formula, space group, functional, result
CdGa2SnAs4, I-42m, "the study of doping limits (r2SCAN, against HSE06's band edges)", n-type Fermi-level pinning position below the conduction band edge -0.32 eV; E_pin(p-type) − E_VBM 0.15 eV
orthorhombic AuY₂Ge(111), No. 38, the study of adsorption in HSE06 (starting from r2SCAN's structures), E_ad of O using HSE06 -1.594 eV
face-centered cubic cobalt(111), -, RPBE, DFT-RPBE adsorption energy E_ads of O 0.02 eV; DFT-RPBE adsorption energy E_ads of C 2.22 eV; carbon adsorption energy minus oxygen adsorption energy calculated with the RPBE functional 2.195 eV
tetragonal CdSr₄O₅, No. 87, PBE0, volume per atom 16.2 Å³/atom